LDA predicts that ordered ZnSi0.5Ge0.5N2 [Pc] has a mixing energy relative to ZnGeN2 and ZnSiN2 in the Pna21 structure of 2.023 meV per atom.